Computed values

We ran HSE on F-43m AlP(110) on Fd-3m Si(110), fit 2 (remark: this method missed its lab check) and found that its valence offset (film less substrate) is -1.06 eV and its conduction offset (film less substrate) is 0.07 eV. When the interface of AlP with Si is measured, the valence band offset is 1.35 eV (Si's edge is the higher).

We ran r²SCAN on the Si0.75Ge0.25/Si(110) heterojunction with Pb on an interfacial Ge or Si site (incorporated dose: 0.6x10^14 at/cm2) (remark: the alloy is an ordered stand-in) and found that its segregation energy (from the interior of Si) is -0.02 eV, its segregation energy (from the interior of Si0.75Ge0.25) is -0.03 eV and its shift of the band offsets (Si0.75Ge0.25 less Si) is 0.00 eV.

When Ta2Co deposited on H-terminated diamond(001) is calculated with r2SCAN with HSE06 band edges (remark: this method failed its lab check), the electron barrier is 4.39 eV and the hole barrier is 0.90 eV.

When a-HfO2 with a largely disordered Ca3Nb overlayer, with 7 O/nm² at the interface is calculated with r²SCAN (remark: a learned potential made the glass), the work function of the parted electrode is 3.020 eV.